DFT results

beta-silicon nitride ([0001]–[11-20] shear strain: +1.12%) was studied in HSE06 hybrid DFT, where its lowest zone-centre optic mode frequency (negative when imaginary) equals 182.9 cm^-1.
Within DFT (PBEsol), orthorhombic InGa5NPSb4 [Pmm2] is found to have a volume per atom of 24.3 Å^3/atom.
Within DFT-LDA, BaSrTiSeS3 [P21] is found to have a calculated energy gap of 2.06 eV.
Within r2SCAN meta-GGA, In2Ga3P4Sb [R3m] (+1.6% biaxial strain in the (0001) plane, other dimensions held) is found to have an energy difference ΔE with respect to the unstrained lattice of 6.288 meV atom⁻¹ and a half-trace of the in-plane stress tensor (compression negative) of 2.510 GPa.
monoclinic ordered SiTe1.5S0.5 [C2] was studied in DFT-LDA, where its volume per atom equals 28.3 Å^3/atom.
Within DFT-LDA, monoclinic BaSr2Pb3S6 [C2/m] (remark: doubtful: it includes the strain energy of another functional's geometry) is found to have a ΔEf of -1.41 eV per atom.
Within DFT (PBEsol), trigonal KPS2 [P-3m1] is found to have a B0 of 52 GPa.
GaBN2 [Cm] was studied in HSE06 hybrid DFT, where its calculated energy gap equals 4.86 eV.
wurtzite CdS [P63mc] (-1% uniaxial strain along [0001]) was studied in MACE-MPA-0 (machine-learned potential), where its energy difference ΔE with respect to the unstrained lattice equals 0.544 meV atom⁻¹ and its applied uniaxial stress (σ > 0 for tension) equals -0.651 GPa.
hexagonal boron trichloride [P6_3/m] (under 4 GPa pressure) was studied in PBEsol+D3(BJ), where its calculated energy gap equals 3.82 eV.
Within r2SCAN meta-GGA, trigonal MgTiCu2Ga2 [P-3m1] is found to have a density of states within about 0.2 eV of the Fermi energy of 0.315 states/eV per atom, a directionally averaged bare plasma frequency of 4.736 eV, a Drude ħω_p (ab-plane component) of 4.618 eV, a c-axis Drude plasma frequency of 4.965 eV, a directionally averaged resistivity–mean free path product of 14.05 10⁻¹⁶ Ω m² and a product of resistivity and electron mean free path in the ab plane of 14.30 10⁻¹⁶ Ω m².
Within r2SCAN meta-GGA, Sr3AgPd2Zn3Ga3 [Cm] (remark: doubtful) is found to have an excess enthalpy over a mechanical mixture of R3m SrPdZnGa and R3m SrAgZnGa of 7.231 meV atom⁻¹.
hexagonal hafnium monosulfide [P6_3/mmc] (keeping the TiS lattice) was studied in HSE06 hybrid DFT, where its density of states within about 0.2 eV of the Fermi energy equals 0.286 states/eV per atom and its average vF equals 5.178 10⁵ m/s.
tetragonal AgCuGa2Se4 [I-42m] was studied in HSE06 hybrid DFT, where its calculated minimum vertical band gap equals 0.826 eV.
Within DFT (PBEsol), tetragonal BaHN [I4mm] is found to have a static dielectric constant ε0 of 20.2.
orthorhombic HgSnBiP [I2_12_12_1] was studied in DFT (PBEsol) (remark: without LO-TO splitting), where its highest Γ-point phonon frequency equals 291 cm^-1.